monoclinic KFeSe2 [No. 15], (001) in-plane biaxial strain of -0.75% by TASK => calculated direct gap E_g,dir 1.653 eV
tetragonal Cs5AuO2Te [No. 123], uniaxial strain ε = +1.5% along [001] by HSE06 => average transverse strain -0.460 %
orthorhombic Ti3Pd3GeSi2 [No. 44] by TPSS => calculated direct gap E_g,dir 0.833 eV
monoclinic Sc4AsSe4 [No. 12], fixed Sc4AsTe4 cell by HSE06 => electronic DOS in a window of about ±0.2 eV centered on the Fermi energy 0.312 states/eV per atom
orthorhombic V6MoMn [No. 65] by PET-OMat-S (machine-learned potential) => V/N 13.3 A^3/atom
cubic CrRuFeAl [No. 216] by TM => V/N 12.1 A^3/atom
cubic SnO2 [No. 227], +1.5% shear deformation between [110] and [001] by PBEsol => effective mass of electrons 0.32 m_0; vs observed: unstrained SnO2 (P42/mnm): electron mass = 0.3 m_e (density-of-states)
monoclinic LaY2Co4Ga2 [No. 12], ε = +2.25% along [001], all other strain components zero by PBEsol => calculated bandgap 0.00 eV
MnFeGe [Pmmn], +1.6% biaxial strain in the (001) plane by PBEsol => length of lattice vector a 3.179 Å, b 3.815 Å, cell parameter along the c axis 6.369 Å, density ρ 7.886 g/cm3, average nearest-neighbor distance 2.409 Å, shortest Fe nearest-neighbour distance 2.407 Å
orthorhombic MgGa2SnN4 [No. 25] by HSE06 => calculated direct gap E_g,dir 1.721 eV
tetragonal ZrPd8 [No. 139], at p = 2 GPa by PBEsol => calculated bandgap 0.00 eV
monoclinic Al3GaO4 [No. 5], (001) in-plane biaxial strain of +2% by HSE12 => strong-absorption edge at α = 10 × 10⁴ cm⁻¹ 4.045 eV, power reflection coefficient at 589 nm 11.04 %, optical constant n at 589 nm 1.995, optical extinction coefficient at a wavelength of 589 nm 0.000, optical constant n at 193 nm 1.864, optical extinction coefficient at a wavelength of 193 nm 0.815